DFT results

We ran DFT (PBEsol) on ZrHf5C6 [P-3m1] and found that its density of states within about 0.4 eV of the Fermi energy is 0.150 states/eV per atom. We ran HSE06 hybrid DFT on an Al4Ni2CoIr(100) slab [I4mm] (slab thickness = 8.0 Å) and found that its computed Eg is 0.0 eV. We ran optB88-vdW on L12 Pt3Co (remark: doubtful: it includes the strain energy of another functional's geometry) and found that its ΔEf is 0.0 eV atom⁻¹. When a NiHf4Si(101) slab [P4/mcc] (slab thickness = 4.0 Å) is calculated with HSE06 hybrid DFT, the work function φ is 3.9 eV. When a vanadium dopant on a Mo site in Chevrel-phase Mo3S4 (site fraction 1/12) is calculated with r2SCAN+rVV10 (remark: doubtful: the moment doesn't fit the electron count, so bands are partly filled on this k-mesh), the total magnetization of the cell is 1.286 Bohr magnetons and the largest single-site spin moment (m_max) is 1.086 Bohr magnetons. We ran DFT (PBEsol) on a GaAgTe2(010) slab [P2_1/c] (slab thickness = 8.2 Å) and found that its surface energy γ is 0.3 J m-2. We ran SOGGA11 on HfTe [P-6m2] and found that its density of states within about 0.4 eV of the Fermi energy is 0.201 states/eV per atom. When a TlVF2(11-20) slab [R-3m] (slab thickness = 6.5 Å) is calculated with r2SCAN meta-GGA, the net magnetic moment μ is 0.8 Bohr magnetons per atom.